orthorhombic NiV2O6 (nickel metavanadate) in #38, (010)-oriented surface, 8.0 Å thick layer
functional: HSEsol
largest spin moment on one atom: 1.724 μB

MnCoPtAl in F-43m, neutral Al-on-Mn antisite, 32-atom cell
functional: PBEsol+DMFT
largest lasting moment of a d shell in the paramagnet: 3.684 μB
largest instantaneous moment of a d shell: 3.820 μB